compound & case & method & remark & O 1s XPS binding energy shift vs. the mean over O atoms in the defect-free film [eV] \\
\hline
amorphous phase of In-Ga-Zn-O with 2:1:2 cation stoichiometry & O atom (neighbours Ga at 1.87 Å (which has 4 O), In at 2.08 Å (5 O), In at 2.19 Å (6 O); 3.76 Å from the defect) at an O vacancy (charge 0; the missing O was bonded to 2 In, 1 Ga and 1 Zn; nearest metals Zn at 1.5 Å, Ga at 1.6 Å, In at 2.7 Å, In at 2.7 Å and Zn at 3.2 Å) & HSE06 ΔSCF on r²SCAN geometries & not checked against measurements; a learned potential made the glass & 0.03 \\